DFT results

* Ni8YCa3 (space group Cm), neutral vacant Ca site (VCa) (next to 3 Ca, 12 Ni and 1 Y), 36-atom cell, from the pure elements: r2SCAN+rVV10 formation energy 0.89 eV
* Zn3Cd2MgTe6 (space group Cm), neutral vacant Cd site (VCd) (site 1 of 2), 36-atom cell: r2SCAN0 theoretical widest gap near the Fermi level 1.829 eV, largest spin moment on one atom 0.277 μB
* YTaN2 (space group P63/mmc): GGA-PBEsol bulk modulus 264 GPa
* Sr3Mn2O7 (space group I4/mmm), Fe substituting for Mn, 1 in 8: PBE0 (remark: not the ground state) theoretical gap between filled and empty levels 0.000 eV, net spin moment of the cell 25 μB, largest spin moment on one atom 3.523 μB
* ordered TiW0.5Mo0.5S4 (space group Imm2), neutral W on the Ti site (WTi), 24-atom cell, from the pure elements: HSE06+D3(BJ) (remark: doubtful: it includes the strain energy of another functional's geometry) formation energy 2.25 eV
* ordered RhPSe0.5S0.5 (space group P2_1): PET-OMAD-S+D3(BJ) (machine-learned potential) transverse speed of sound in a polycrystal 3.828 km/s, elastic Debye temperature 513.4 K
* MnSrF6 (space group R-3m), (11-20) facet, 3.6 Å film: r²SCAN largest spin moment on one atom 2.578 μB
* Mo2WS5Te (space group Cm), nanosheet, 2 layers: r2SCAN+D3(BJ) theoretical band gap 0.79 eV